Computed values

According to DFT (LDA), rhombohedral As2 Sb1 Sn1 (R3m) has a lowest optical-branch frequency at the BZ center (negative for an imaginary mode) of 48.54 cm-1.

At the MS0 level, AuBGeS4 (I-4) shows a m_h* (harmonic average over directions) of 1.371 m0.

At the DFT (r2SCAN) level, orthorhombic K2 Pd1 Te2 (Cmc2_1) shows an E_onset (α = 10 μm⁻¹) of 1.650 eV, a real refractive index (589 nm) of 2.413, a real refractive index (193 nm) of 1.491 and an extinction coefficient at 193 nm of 1.307.

According to PET-OMat-S (machine-learned potential), monoclinic Co1 Fe1 Pd4 (P2_1/m) has a lowest optical-branch frequency at the BZ center (negative for an imaginary mode) of 50.59 cm-1.

According to DFT (r2SCAN), monoclinic Au3 Co3 Sn2 (Pm) (+1% [010] uniaxial strain) has a net magnetization of 0.00 Bohr magnetons per atom.

According to DFT (PBEsol), orthorhombic Au1 Cu5 Sn2 (Amm2) has a calculated band-gap energy of 0.00 eV.

At the B1WC level, trigonal Hf1 S1 Se5 Sn2 (P3m1) (-0.75% [1-100] uniaxial strain) shows a calculated lowest direct bandgap of 1.810 eV.

At the MACE-MPA-0 (machine-learned potential) level, LaEuNi2O6 (P4/mmm) (remark: without LO-TO splitting) shows a highest phonon wavenumber at q = 0 (without LO–TO splitting) of 549 cm-1.

At the DFT (r2SCAN) level, tetragonal La1 Lu1 Sb2 (P4/mmm) shows a K_0 of 59 GPa.

At the DFT (r2SCAN) level, trigonal ordered Hf0.75Ti0.25S1.25Se0.75 (P3m1) (remark: doubtful: the gap is so narrow that the bands may be crossed or inverted) shows a calculated band-gap energy of 0.07 eV.

According to DFT (PBEsol), orthorhombic As5 Ga6 In1 Sb2 (Imm2) has a cell volume per atom of 25.1 Å3/atom.

According to B3PW91, K2Cu2TiSe4 (C222) has an E_onset (α = 10 μm⁻¹) of 3.229 eV, a reflectance R at λ = 589 nm of 18.48 %, a real refractive index (589 nm) of 2.508, an extinction coefficient at 589 nm of 0.000, a real refractive index (193 nm) of 2.436 and an extinction coefficient at 193 nm of 1.274.